[r²SCAN] Sc2HfZn2 in Cmcm: average Bader volume of Sc = 13.1 Å3, average Bader volume of Hf = 22.9 Å3, average Bader volume of Zn = 23.3 Å3
[r²SCAN] Ga2TiO5 in P21, #4: bulk-to-shear modulus ratio = 2.59, vl = 7.74 km/s, shear sound velocity = 3.91 km/s, average elastic wave velocity vm = 4.38 km/s, Debye temp. = 586 K, minimum lattice thermal conductivity κ_min = 1.7 W m⁻¹ K⁻¹